We ran r²SCAN+rVV10 on a (001)-oriented ferroelectric PbZr$_{0.5}$Ti$_{0.5}$O$_3$ film (P4mm) sandwiched between short-circuited nickel-terminated NiAl(001) electrodes (17 cation planes thick, ending in (Zr,Ti)O2, ordered alloy, CsCl-type NiAl strained to fit the film, abrupt single-domain model, at the interface that the polarization points toward) (remark: not checked against measurements) and found that its density of atomic contacts across the interface between film-side Ti and electrode-side Al is 3.1 per nm², its minimum Ti(film)–Al(electrode) interatomic distance d$_{min}$ is 3.19 angstrom and its average Ti(film)–Al(electrode) contact distance is 3.19 angstrom.